DFT results

Within DD-r2SCAN, a defect pair of interstitial carbon and scandium at the silicon position in 4H-silicon carbide (space group P63mc, no. 186) (Si_k site, net magnetic moment 0 μB when the charge is +1 and 1 μB when it is 0) is found to have a ΔQ (+1/0) of 1.84 amu^½ Å and a maximum atomic displacement between charge states +1 and 0 of 0.22 Å. Si_i near the SiO2/Si3N4 interface (6.6 Å into amorphous Si3N4 from interface 2, bonded to 4 N at charge +4 and to 1 H + 2 N + 1 Si at charge -2) was studied in HSE (remark: one site in one model; its rebonding leaves an atom further out short of a bond; the defect moves or rebonds away from this site; not converged with the cell's size; this method missed its lab check; includes rebonding), where its ΔQ (+2/0) equals 8.9 amu^½ Å.